First-principles data

Compound	Space group	System	Method	Remark	Result
fourth transition state in the aqueous cleavage of the Si-O bond of Si(OH)3-OSn(OH)3 (a cluster model of a silicate of Sn) by H3PO4	-	3 further explicit waters, etchant at 1 mol/L, associative path; at this point: H transfer	ωB97M-V/SMD//B3LYP-D4	-	Si–O(leaving group) Wiberg bond index 0.58; IAO charge on the central Si atom 1.88 e; IAO charge on the leaving O -0.85 e
Ni2Al3	#164	Ru in an interstitial position	r²SCAN + defect scattering theory	not checked against measurements	orientationally averaged specific residual resistivity (dilute limit) 12.8 μΩ cm per at.%; Δρ0,a/c in the dilute limit 11.7 μΩ cm per at.%; residual resistivity increase per at.% of defects along [001], dilute limit 14.9 μΩ cm per at.%
Al(acac)(CH3) on the Rh(211) surface	-	acac: acetylacetonate	RPBE//rev-vdW-DF2	the same calculation in rev-vdW-DF2 missed its lab check	formation energy (reference phases: Al(s), CH4(g), H2O(g), H2(g)) 4.27 eV
a-InGaZnO4 (cooling rate 270 K/ps)	-	Ga atom (bonded to 4 O; 2.97 Å from the defect) at interstitial H (charge -1; as H on metal; nearest metals Ga at 1.6 Å, Ga at 2.3 Å, In at 2.5 Å, Ga at 3.0 Å and Ga at 3.2 Å)	LAK on r²SCAN geometries	such values missed their lab check; a learned potential made the glass; usually not the lowest form at this charge	C_Q(⁷¹Ga) 12.0 MHz
free-standing (001) slab of tetragonal (P42/nmc) HfO2 with 6 cation layers	-	3.6 × 3.6 × 5.2 Å cell setting, surface peroxide formed by adding 2 O per face per 25 Å² cell	r²SCAN+rVV10	not checked against measurements; it may have no barrier to the lower form; only metastable	⟨dM–O⟩ for μ_4-O at the lower-E_vac surface 2.21 Å; mean Bader partial charge of O with cation coordination number 4 at the lower-vacuum-level termination -1.30 e; mean bond length of peroxide O bound to 2 cations (at the face with the lower vacuum level) 2.27 Å; mean Bader charge of peroxide O bound to 2 cations (at the face with the lower vacuum level) -0.68 e
amorphous In-Ga-Zn oxide (In:Ga:Zn = 1:1:2)	-	O atom (neighbours Ga at 1.86 Å (which has 4 O), In at 2.10 Å (5 O), In at 2.11 Å (4 O); 3.51 Å from the defect) at an O vacancy (charge +1; the missing O was bonded to 1 In, 1 Ga and 2 Zn; nearest metals Zn at 1.8 Å, In at 2.0 Å, Zn at 2.3 Å, Ga at 2.5 Å and Zn at 3.2 Å)	HSE06 on r²SCAN geometries	not checked against measurements; a learned potential made the glass; it may ionize in a larger cell; this form is never the stable one in HSE06	isotropic ¹⁷O hyperfine constant a_iso -74.9 MHz; ¹⁷O hyperfine tensor eigenvalue closest to zero -65.6 MHz; ¹⁷O hyperfine principal value (intermediate in magnitude) -65.9 MHz; principal value of A(¹⁷O) with the largest magnitude -93.3 MHz
B in place of one Si atom 5.6 Å below the Si-terminated ZrSi2(021) surface	-	axes c < a < b	rev-vdW-DF2	this method missed its lab check on pure metals	substitution energy of B for Si (B referenced to gas-phase BH3 minus 3/2 H2, Si to solid Si) -0.46 eV
amorphous In-Ga-O with In:Ga = 3:1	-	O atom (bonded to 4 In at 2.16 to 2.27 Å), defect-free, melt-quenched sample 1	HSE06 on r²SCAN geometries	such values missed their lab check; a learned potential made the glass; the sign means little, as η is near 1	C_Q (e²qQ/h) of ¹⁷O 1.32 MHz